First-principles data

With r²SCAN, we obtain for an O atom (bonded to 1 Ga and 3 Zn; 3.47 Å from the defect) at interstitial H (charge -1; as a hydroxyl; nearest metals Zn at 2.4 Å, Ga at 2.4 Å, Ga at 2.5 Å, In at 2.7 Å and Zn at 2.7 Å) in amorphous InGaZnO4 quenched at 270 K/ps (remark: such values missed their lab check; a learned potential made the glass; the structure isn't a minimum in HSE06; it may ionize in a larger cell; metals trap two of the electrons, and in HSE06 such forms are almost never as stable as charge +1) a ¹⁷O C_Q of 2.08 MHz and a quadrupolar asymmetry parameter ηQ of 0.56.